Calculated properties

TiTaSi2 [R-3m], (11-20) surface, 7.2 Å film; LDA; density of states within about 0.2 eV of the Fermi energy: 0.803 states/eV per atom